{"formula": "ScInSi2O7", "sg": "C2", "xc": "PBE", "unit-cell parameter a [angstrom]": 6.649, "b-axis lattice constant [angstrom]": 8.673, "unit cell dimension c [angstrom]": 4.751}
{"formula": "BaNbSbO6", "sg": "P312", "xc": "PBEsol", "volume [A^3/atom]": 15.7}
{"formula": "Tl3Al3Se5Te", "sg": "Cm", "xc": "r2SCAN+D3(BJ)", "volume [A^3/atom]": 28.8}
{"formula": "TiMoN2", "sg": "P-6m2", "xc": "PBE", "incompressibility [GPa]": 308}
{"formula": "cuprite-type Ag2O", "case": "(111)-oriented surface, slab thickness = 5.4 Å", "xc": "PBEsol", "CBM depth below vacuum [eV]": 4.66}
{"formula": "Na4SeO5", "sg": "P-1", "xc": "PBE", "volume [A^3/atom]": 12.8}
{"formula": "BiSbSTe2", "sg": "C2/m", "xc": "PBE+D3", "remark": "without LO-TO splitting", "maximum zone-center phonon frequency (no LO-TO splitting) [cm^-1]": 214}
{"formula": "PtPdSi", "sg": "Amm2", "case": "neutral Si vacancy (next to 5 Pd and 4 Pt), 36-site supercell", "xc": "r2SCAN+rVV10", "mean density of states in a window of roughly ±0.4 eV centred on E_F [states/eV per atom]": 0.295}
{"formula": "FeNiGeSi", "sg": "P21", "case": "(100)-oriented surface, slab thickness = 4.5 Å", "xc": "PBE", "remark": "doubtful", "CBM depth below vacuum [eV]": 4.67}
{"formula": "Ga5AlSb4As2", "sg": "C2", "xc": "r²SCAN", "ΔH_f [eV per atom]": -0.30}
{"formula": "Ni3InBi", "sg": "P-6m2", "case": "neutral Bi vacancy, vs. pure elements, 30 atoms/cell", "xc": "LDA", "remark": "doubtful: it includes the strain energy of another functional's geometry", "energy of formation [eV]": 1.30}
{"formula": "SiGe", "sg": "Pmm2", "case": "(010)-oriented surface, H-terminated 21.8 Å slab", "xc": "GLLB-SC", "computed band gap [eV]": 1.24, "expt.": "Si0.5Ge0.5 (alloy, amorphous): optical gap = 1.43 eV (film, hydrogenated a-Si,Ge:H, about 50 at.% Ge, magnetron sputtered, Tauc plot)"}